DFT results

r²SCAN predicts that TaPd3Au2 (Cmmm) has a quadrupole coupling size (Au) of 94.6 MHz and a highest NQR line (Au) of 53.8 MHz.
r²SCAN gives MgIr₂Si₂ (I4/mmm, no. 139) a quadrupole coupling size (Ir) of 118 MHz and a highest NQR line (Ir) of 58.9 MHz.
r²SCAN gives TiCoRhIr (Pmmm, no. 47) a quadrupole coupling size (Ir) of 196 MHz and a highest NQR line (Ir) of 107 MHz.
r²SCAN+rVV10 gives SrAu2Bi2 (I4/mmm) a quadrupole coupling size (Au) of 332 MHz and a highest NQR line (Au) of 166 MHz.
r²SCAN predicts that RuIr₂Cu (P4/mmm, no. 123) has a quadrupole coupling size (Ir) of 199 MHz and a highest NQR line (Ir) of 99.3 MHz.
r²SCAN predicts that Sr2LaAu (P4mm) has a quadrupole coupling size (Au) of 46.3 MHz and a highest NQR line (Au) of 23.2 MHz.
r²SCAN predicts that V₂RuIr (Amm2, no. 38) has a quadrupole coupling size (Ir) of 80.6 MHz and a highest NQR line (Ir) of 46.1 MHz.
r²SCAN+rVV10 predicts that SrHgRe2O8 (C2/m) has a quadrupole coupling size (Hg) of 13.3 MHz, a highest NQR line (Hg) of 6.68 MHz, a field gradient Vzz (Re) of -1.04 ×10²¹ V/m², a field gradient's asymmetry (Re) of 0.26, a quadrupole coupling size (Re) of 48.9 MHz and a highest NQR line (Re) of 14.5 MHz.